Calculated properties

AuAg in R3̄m, no. 166, (101̄0) facet, 5.9 Å slab / DFT (PBE) / surface energy 0.85 J/m²
CaCuP in P6₃/mmc, no. 194, (112̄0) facet, 8.0 Å slab / r2SCAN meta-GGA / surface energy 1.19 J/m²
vanadium mononitride (VN) in P6₃/mmc, no. 194, (112̄0) facet, 5.5 Å slab / DFT (PBE) / surface energy 2.66 J/m²
Pb2SSe in P4/nmm, (100) surface, 6.4 Å film / DFT-LDA (remark: doubtful: it includes the strain energy of another functional's geometry) / surface energy 0.53 J/m²
FeB-type titanium monosilicide, (100) facet, 6.5 Å slab / PET-OMAD-S (machine-learned potential) / surface energy 2.50 J/m²
GaAlPSb in P3m1, (11-20) surface, 6.1 Å film / DFT (PBE) (remark: doubtful: it includes the strain energy of another functional's geometry) / surface energy 0.48 J/m²
rock salt tantalum monocarbide, (110) facet, 14.3 Å slab / DFT (PBE) / surface energy 3.24 J/m²; vs measured: TaC (phase not stated): mean surface energy 1.29 J/m² (1373 K)
polar orthorhombic zirconium oxide, (100) facet, 7.9 Å slab / rigid-ion Morse (force field) / surface energy 2.11 J/m²; vs measured: ZrO2 (amorphous): mean surface energy 0.7 J/m² (surface enthalpy, derived from calorimetric data)
InAlAsSb in R3m, (11-20) surface, 7.8 Å film / PET-MAD-S 1.6 (machine-learned potential) / surface energy 0.38 J/m²
ScGaZnO₄ in R3m, no. 160, (112̄0) facet, 8.2 Å slab / DFT-LDA (remark: doubtful: it includes the strain energy of another functional's geometry) / surface energy 1.47 J/m²
MoP in P-6m2, (11-20) surface, 6.4 Å film / r2SCAN meta-GGA / surface energy 2.49 J/m²
Pb₃Se₂Te in P2₁/m, no. 11, (010) facet, 4.4 Å slab / DFT (PBE) (remark: doubtful: it includes the strain energy of another functional's geometry) / surface energy 0.23 J/m²
Fe2O3 in R-3c, (0001) surface, 8.8 Å film / MACE-MPA-0 (machine-learned potential) / surface energy 0.92 J/m²; vs measured: Fe2O3 (haematite, R-3c): mean surface energy 1.357 J/m² (surface free energy in vacuo)
WZ gallium(III) arsenide, (112̄0) facet, 8.0 Å slab / DFT (PBEsol) / surface energy 0.59 J/m²; vs measured: GaAs (zinc-blende, F-43m): surface energy 0.86 J/m² ((110) face)
C11b tungsten silicide, (110) facet, 6.8 Å slab / PET-MAD-S 1.6 (machine-learned potential) / surface energy 2.31 J/m²
Ti₃Pd₅ in P4/mmm, no. 123, (110) facet, 11.7 Å slab / PET-OMAD-S (machine-learned potential) / surface energy 1.61 J/m²
WIrO₄ in Cmmm, no. 65, (010) facet, 10.0 Å slab / PET-OMAD-S (machine-learned potential) / surface energy 0.98 J/m²
CaAgAs in P63/mmc, (11-20) surface, 11.1 Å film / PET-MAD-S 1.6 (machine-learned potential) / surface energy 0.92 J/m²
TaNbTc₂ in Fm3̄m, no. 225, (110) facet, 6.8 Å slab / DFT (PBE) / surface energy 2.87 J/m²
CoNiAl2 in Cmcm, (001) surface, 4.1 Å film / MACE-MPA-0 (machine-learned potential) / surface energy 1.87 J/m²
ZrHfO₄ in I4̄m2, no. 119, (100) facet, 4.0 Å slab / DFT (PBEsol) (remark: doubtful: it includes the strain energy of another functional's geometry) / surface energy 0.90 J/m²
Zr₂Ti₂CrN₅ in Immm, no. 71, (010) facet, 6.5 Å slab / SevenNet-0 (machine-learned potential) / surface energy 1.27 J/m²
Hf₃Zr₂C₅ in Immm, no. 71, (010) facet, 6.9 Å slab / SevenNet-l3i5 (machine-learned potential) / surface energy 1.93 J/m²
alpha-tungstic oxide in P4/ncc, no. 130, (100) facet, 10.5 Å slab / r2SCAN meta-GGA / surface energy 0.91 J/m²